First-principles data

| compound | symmetry | case | method | remark | mean electron effective mass [m_e] |
|---|---|---|---|---|---|
| ZrSn3S8 | R-3m | - | r²SCAN+D3(BJ)-ATM | - | 0.44 |
| tetragonal Sr2NiMoO6 | - | +3% uniaxial strain along [100], other dimensions held | PBEsol | doubtful | 0.66 |
| cubic ordered Na0.5Li0.5TaO3 | Fm-3m | - | PBE | - | 0.40 |
| SrLaGaO4 | I4mm | +1.5% biaxial strain in the (110) plane | PBEsol | - | 0.66 |